At the v2-sregTM level, La2PO2 [I4/mmm] shows an electronic density of states near the Fermi level (within about 0.2 eV) of 0.262 states/eV per atom.